{"compound": "scandium chromium telluride (ScCr₂Te₄)", "space_group": "#12", "system": "(010)-oriented surface, 9.9 Å thin film", "method": "DFT-PBEsol", "surface energy [J/m2]": 0.71}
{"compound": "RbSrCl3", "space_group": "Pnma", "system": "(001) surface, 11.4 Å film", "method": "hybrid DFT (HSE06)", "surface energy [J/m2]": 0.24}
{"compound": "tantalum tungsten molybdenum nitride (Ta₂W₃MoN₆)", "space_group": "#156", "system": "neutral N-site vacancy (next to 3 Mo and 1 W), 48-atom simulation cell, with respect to the elemental phases", "method": "PET-OMAD-S (machine-learned potential)", "defect formation energy [eV]": 1.17}
{"compound": "Zn₃Mg₂S₃Te₂(112̄0) slab", "space_group": "#160", "system": "8.2 Å thin film", "method": "hybrid DFT (HSE06)", "surface energy [J/m2]": 0.32}
{"compound": "manganese mercury selenide (MnHgSe₂)", "space_group": "#166", "system": "(112̄0)-oriented surface, 8.4 Å thin film", "method": "PET-OMat-S (machine-learned potential)", "surface energy [J/m2]": 0.40}
{"compound": "LaHCl₂", "space_group": "#160", "system": "neutral H-site vacancy, 28 atoms/cell", "method": "r2SCAN+D3(BJ)-ATM", "net spin moment of the cell [μB]": 1, "largest spin moment on one atom [μB]": 0.080}
{"compound": "tantalum nickel germanide (Ta₂NiGe)", "space_group": "#11", "system": "(100)-oriented surface, 9.6 Å thin film", "method": "r2SCAN+rVV10", "surface energy [J/m2]": 2.88}
{"compound": "sodium tin bromide", "system": "Cl-for-Br substitution (next to 3 Na and 3 Sn) in a sheet, substituted fraction x = 1/12", "method": "HISS+SOC", "ionization energy [eV]": 7.03}
{"compound": "palladium silicide", "space_group": "#225", "system": "Al-for-Si substitution, substituted fraction x = 1/8", "method": "hybrid DFT (HSE06)", "remark": "doubtful: it includes the strain energy of another functional's geometry", "substitution energy [eV]": -0.54}
{"compound": "Y₂MgGeO₆(112̄0) slab", "space_group": "#148", "system": "8.1 Å thin film", "method": "HISS", "calculated smallest direct gap [eV]": 5.834}
{"compound": "TiFe2Al", "space_group": "Fm-3m", "method": "EAM (force field)", "volume [Å³/atom]": 13.8}
{"compound": "lanthanum niobium oxide (LaNb₂O₆)", "space_group": "#12", "system": "(010)-oriented surface, 8.1 Å thin film", "method": "DFT (r2SCAN)", "calculated smallest direct gap [eV]": 0.949}
{"compound": "Cr3Rh5", "space_group": "Amm2", "method": "DFT-PBEsol", "remark": "doubtful", "volume [Å³/atom]": 12.7}
{"compound": "Ta2Pt2SiGe", "space_group": "Pm", "method": "hybrid DFT (HSE06)", "transverse speed of sound in a polycrystal [km/s]": 2.446, "elastic Debye temperature [K]": 325.5}
{"compound": "rubidium cobalt nickel sulfide (Rb₂Co₂NiS₄)", "space_group": "#69", "system": "(110)-oriented surface, 9.8 Å thin film", "method": "hybrid DFT (HSE06)", "remark": "doubtful: it includes the strain energy of another functional's geometry", "surface energy [J/m2]": 0.67}
{"compound": "ScNi₄Au intermetallic", "space_group": "#216", "system": "Zn-for-Ni substitution, Zn doping level: 25%", "method": "hybrid DFT (HSE06)", "density of states within about 0.4 eV of the Fermi level [states/eV per atom]": 0.395}
{"compound": "Nb3Al2", "space_group": "P4/mbm", "system": "(100) surface, 13.9 Å film", "method": "DFT-PBEsol", "surface energy [J/m2]": 2.63}
{"compound": "Ca2ZrSnS6", "space_group": "P21/c", "method": "DFT-PBEsol", "remark": "without LO-TO splitting", "top optical phonon [cm-1]": 364}
{"compound": "hafnium silicide (Hf₅Si₄)", "space_group": "#162", "system": "neutral Si-site vacancy (8-fold site), 54 atoms/cell", "method": "DFT (r2SCAN)", "mean outward shift of the defect site's first shell of neighbours [Å]": -0.036, "largest shift of a host atom [Å]": 0.077}
{"compound": "SrAgCu₂ intermetallic", "space_group": "#160", "system": "(112̄0)-oriented surface, 6.4 Å thin film", "method": "DFT (r2SCAN)", "mean distance to the nearest neighbour [Å]": 2.653, "distance between the film's outermost nuclei [Å]": 4.479, "shortest distance between two atoms [Å]": 2.431}
{"compound": "La₅Ag₄ intermetallic", "space_group": "#12", "system": "(010)-oriented surface, 8.0 Å thin film", "method": "rMS-RPBEl", "remark": "doubtful: it includes the strain energy of another functional's geometry", "surface energy [J/m2]": 0.73}
{"compound": "WRu₂Zn intermetallic", "space_group": "#225", "system": "(110)-oriented surface, 8.6 Å thin film", "method": "BLYP", "density of states within about 0.2 eV of the Fermi level [states/eV per atom]": 0.632}
{"compound": "hcp hafnium(0001) slab", "space_group": "#194", "system": "7.5 Å thin film", "method": "rSCAN", "work function [eV]": 4.46, "experimental value": "Hf (hcp, P63/mmc): work function = 3.9 eV (photoemission)"}
{"compound": "Hf4NO", "space_group": "P21/c", "system": "(110) surface, 9.3 Å film", "method": "HISS", "remark": "doubtful: it includes the strain energy of another functional's geometry", "surface energy [J/m2]": 2.46}